DFT results

Compound & Space group & System & Functional & Remark & ω$_{max}$(Γ) [cm-1] \\
\hline
HfSSe & C2/m & on the lattice of PtSSe & optPBE-vdW & without LO-TO splitting & 318 \\
BiInO$_{2}$S & P4mm, No. 99 & - & PBEsol & without LO-TO splitting & 522 \\
NbPt$_{3}$ & Pm-3m, No. 221 & -0.5% biaxial strain in the (001) plane & CHGNet 0.3.0 (machine-learned potential) & without LO-TO splitting & 111 \\
ilmenite-type zinc metagermanate & R-3, No. 148 & +1.5% biaxial strain in the (11-20) plane & r2SCAN & without LO-TO splitting & 701 \\